DFT results

When Sr3Zn2Sn2 (space group Immm) (+3% biaxial strain in the (001) plane) is calculated with SevenNet-0 (machine-learned potential), the strain-induced change in total energy is 9.433 meV atom⁻¹ and the avg. in-plane stress (+ = tension) is 1.617 GPa.

When orthorhombic Bi1 Sb1 Sc8 Te6 (space group #42) (uniaxial strain ∥ [010]: +1%) is calculated with HSE06, the computed bandgap energy is 0.0 eV.

We ran PBEsol on hexagonal Al3 Ce1 Ni2 (space group #191) and found that its E_f is -0.6 eV atom⁻¹.

We ran vdW-DF2 on rhombohedral Cd1 Ga1 P1 Se1 (space group #160) and found that its C44 is 20.76 GPa, its Poisson's ratio (Voigt–Reuss–Hill average) is 0.274, its longitudinal acoustic velocity (polycrystalline average) is 4.128 km/s, its transverse acoustic velocity vT in polycrystalline form is 2.302 km/s and its Debye temperature from elastic constants is 254.7 K.